Simulation summary

Calculations on zincblende gallium(III) antimonide (under biaxial strain of -2.4% in the (001) plane) with DFT (r2SCAN) yield an energy relative to the unstrained structure of 10.34 meV atom⁻¹ and an avg. in-plane stress (+ = tension) of -2.413 GPa.